At the GGA-PBEsol level, a CuAlF₆(112̄0) slab (R3̄) (4.8 Å film) shows an ionization energy of 9.8 eV.

At the HSE level, Ba₂Bi₂O₂Te₃ (C2/m) shows a calculated smallest direct gap of 1.763 eV and a hole mass (harmonic mean over directions) of 0.315 m_e.

At the optB88-vdW level, a Sn₂Ge₃C(112̄0) slab (P3m1) (5.9 Å film) shows a density of states within about 0.2 eV of the Fermi level of 0.457 states/eV per atom.

According to r²SCAN, a Sn-on-Al substitution (SnAl) in MgAlB₄ (P6/mmm) (1 in 4) has a density of states within about 0.4 eV of the Fermi level of 0.085 states/eV per atom.

At the HSE level, the (110) surface of BaSrSi (F-43m) (5.5 Å film) shows an electron affinity of 2.1 eV.

At the GGA-PBEsol level, a neutral O interstitial in CaNi8 (I4/mmm) (27-atom cell, Ca-rich) shows a defect formation energy of -1.8 eV.

According to GGA-PBEsol, a neutral Al-on-Mo antisite defect (AlMo) in Mo₂Zn₉Al₃ (P3̄m1) (42-atom cell, from the pure elements) has a defect formation energy of 2.1 eV.

According to r²SCAN, a neutral Ge self-interstitial (Geᵢ) in Co₃NiGe₈ (C2) (36-atom cell) has a largest shift of a host atom of 2.312 Å.